compound	theory	shortest Si-Rh distance (adsorbate Si, surface Rh) [Å]	shortest Cl-Rh distance (adsorbate Cl, surface Rh) [Å]	d(Si–H) in the adsorbate [Å]	d(Si–Cl) in the adsorbate [Å]
SiHCl adsorbate on Rh(111)	rev-vdW-DF2	2.29	2.49	1.50	2.21